Calculated properties

| Formula | System | Theory | Remark | Elastic constant C44 [GPa] | Elastic constant C55 [GPa] | Elastic constant C66 [GPa] |
|---|---|---|---|---|---|---|
| nitrogen-doped polar orthorhombic HfO2 (space group Pca2_1), N on 3.12% of anion sites, compensating V_O on 1.56% of O sites | monodomain (001) film under +2% biaxial epitaxial strain, Hf32O61N2 cell, long axis along 1, polarization (relative to fluorite) along 3 | r²SCAN+rVV10 | not checked against measurements | 88 | 77 | 110 |
| Pca21-phase ZrO2 with yttrium on 6.25% of its cation sites, 1.56% of its O sites vacant to compensate and a further 3.12% vacant without compensation | σ = 0, Zr30Y2O61 SQS (one configuration), monodomain, direction 1 = longest axis, direction 3 = +P defined from the fluorite structure | PBEsol | not checked against measurements | 75 | 75 | 102 |
| polar orthorhombic (Pca21) ZrO2 with Al on 6.25% of the cation sites, compensating vacancies on 1.56% of the O sites and uncompensated vacancies on 3.12% of the O sites | stress-free, one quasi-random Zr30Al2O61 cell, single domain, axis 1 the long one and 3 along the polarization as counted from fluorite | r2SCAN | not checked against measurements | 71 | 58 | 94 |
| Si-doped polar orthorhombic (Pca2_1) ZrO2 with Si on 3.12% of the cation sites and uncompensated vacancies on 3.12% of the O sites | σ = 0, Zr31SiO62 SQS (one configuration), monodomain, direction 1 = longest axis, direction 3 = +P defined from the fluorite structure | HSE06 | not checked against measurements | 82 | 71 | 100 |
| polar orthorhombic (Pca2_1) ZrO2, V on 12.5% of cation sites, compensating cation vacancies on 3.12% of cation sites | σ = 0, Zr27V4O64 SQS (one configuration), monodomain, direction 1 = longest axis, direction 3 = +P defined from the fluorite structure | HSE06 | not checked against measurements; the polar phase is strongly distorted | 62 | 31 | 65 |
| Hf0.5Zr0.5O2 (polar orthorhombic Pca2₁) doped with Er on 6.25% of the cation sublattice and charge-balanced by vacancies on 1.56% of O sites | ε_biax = -2%, (001) film, one Hf15Zr15Er2O63 SQS, monodomain, axes: 1 long, 3 along P (P = 0 in fluorite) | r2SCAN | not checked against measurements | 89 | 88 | 132 |
| HfO2 (polar orthorhombic Pca2₁) doped with Sb on 18.8% of the cation sublattice and charge-balanced by vacancies on 4.69% of O sites | σ = 0, Hf26Sb6O61 SQS (one configuration), monodomain, direction 1 = longest axis, direction 3 = +P defined from the fluorite structure | r2SCAN | not checked against measurements | 79 | 44 | 94 |
| Pca2₁ ZrO2 with 3.12% Si on the cation sites | σ = 0, Zr31SiO64 SQS (one configuration), monodomain, direction 1 = longest axis, direction 3 = +P defined from the fluorite structure | r2SCAN | not checked against measurements | 78 | 64 | 105 |
| HfO2 in the polar orthorhombic Pca2_1 phase | (111)-oriented film, ε = 0% (biaxial), monodomain, x1 along the long cell axis, x3 along P referenced to fluorite | r²SCAN+rVV10 | not checked against measurements | 99 | 100 | 143 |
| polar orthorhombic (Pca21) ZrO2 | (101) film at -2% biaxial strain, single domain, axis 1 the long one and 3 along the polarization as counted from fluorite | r²SCAN+rVV10 | not checked against measurements | 94 | 99 | 140 |
| Hf0.5Zr0.5O2 (polar orthorhombic Pca2₁) doped with Gd on 6.25% of the cation sublattice and charge-balanced by vacancies on 1.56% of O sites | ε_biax = -2%, (111) film, one Hf15Zr15Gd2O63 SQS, monodomain, axes: 1 long, 3 along P (P = 0 in fluorite) | PBEsol | not checked against measurements | 81 | 81 | 117 |
| Pca2₁ ZrO2 with La on 6.25% and Ta on 6.25% of the cation sites | ε_biax = 0%, (001) film, one Zr28La2Ta2O64 SQS, monodomain, axes: 1 long, 3 along P (P = 0 in fluorite) | LDA | not checked against measurements | 82 | 84 | 120 |
| Pca2₁ Hf0.5Zr0.5O2 with Al on 3.12% and Ta on 3.12% of the cation sites | σ = 0, Hf15Zr15AlTaO64 SQS (one configuration), monodomain, direction 1 = longest axis, direction 3 = +P defined from the fluorite structure | PBEsol | not checked against measurements | 83 | 83 | 121 |
| polar orthorhombic (Pca21) ZrO2 with S on 6.25% of the anion sites | fully relaxed (zero stress), Zr32O60S4 supercell, single ferroelectric domain, Voigt axes 1 ∥ long lattice vector and 3 ∥ P counted from fluorite | LDA | not checked against measurements | 45 | 91 | 118 |
| Pca2₁ ZrO2 with 12.5% Sn on the cation sites | σ = 0, Zr28Sn4O64 SQS (one configuration), monodomain, direction 1 = longest axis, direction 3 = +P defined from the fluorite structure | PBEsol | not checked against measurements | 79 | 70 | 112 |
| ZrO2 (polar orthorhombic Pca2₁) doped with Sr on 6.25% of the cation sublattice and charge-balanced by vacancies on 3.12% of O sites | ε_biax = -2%, (001) film, one Zr30Sr2O62 SQS, monodomain, axes: 1 long, 3 along P (P = 0 in fluorite) | r²SCAN+rVV10 | not checked against measurements | 86 | 83 | 114 |
| Hf0.5Zr0.5O2 (polar orthorhombic Pca2₁) doped with La on 12.5% of the cation sublattice and charge-balanced by vacancies on 3.12% of O sites | ε_biax = +2%, (001) film, one Hf14Zr14La4O62 SQS, monodomain, axes: 1 long, 3 along P (P = 0 in fluorite) | PBEsol | not checked against measurements; the polar phase is strongly distorted | 65 | 35 | 57 |
| HfO2 (polar orthorhombic Pca2₁) doped with Gd on 6.25% of the cation sublattice and charge-balanced by vacancies on 1.56% of O sites | ε_biax = -3%, (111) film, one Hf30Gd2O63 SQS, monodomain, axes: 1 long, 3 along P (P = 0 in fluorite) | r2SCAN | not checked against measurements | 90 | 83 | 126 |
| HfO2 (polar orthorhombic Pca2₁) doped with Mg on 3.12% of the cation sublattice and charge-balanced by vacancies on 1.56% of O sites | ε_biax = -2%, (111) film, one Hf31MgO63 SQS, monodomain, axes: 1 long, 3 along P (P = 0 in fluorite) | PBEsol | not checked against measurements | 88 | 92 | 129 |
| zirconium-doped Pca2_1 HfO2 (75% of cation sites) with the dopants filling neighbouring cation planes perpendicular to the polar c axis successively | fully relaxed (zero stress), Zr24Hf8O64 supercell, single ferroelectric domain, Voigt axes 1 ∥ long lattice vector and 3 ∥ P counted from fluorite | r2SCAN | not checked against measurements | 89 | 87 | 126 |
| polar orthorhombic (Pca21) Hf0.5Zr0.5O2 with Y on 12.5% of the cation sites, Ge on 6.25% of the cation sites and compensating vacancies on 3.12% of the O sites | stress-free, one quasi-random Hf13Zr13Y4Ge2O62 cell, single domain, axis 1 the long one and 3 along the polarization as counted from fluorite | HSE06 | not checked against measurements | 62 | 60 | 91 |
| Pca2₁ ZrO2 with 6.25% Ce on the cation sites | ε_biax = +1%, (001) film, one Zr30Ce2O64 SQS, monodomain, axes: 1 long, 3 along P (P = 0 in fluorite) | PBEsol | not checked against measurements | 77 | 72 | 103 |
| HfO2 (polar orthorhombic Pca2₁) doped with Ba on 3.12% of the cation sublattice and charge-balanced by vacancies on 1.56% of O sites | ε_biax = -3%, (001) film, one Hf31BaO63 SQS, monodomain, axes: 1 long, 3 along P (P = 0 in fluorite) | PBEsol | not checked against measurements | 93 | 100 | 142 |
| Pca2₁ HfO2 with Sc on 6.25% and Ta on 6.25% of the cation sites | σ = 0, Hf28Sc2Ta2O64 SQS (one configuration), monodomain, direction 1 = longest axis, direction 3 = +P defined from the fluorite structure | PBEsol | not checked against measurements | 90 | 90 | 131 |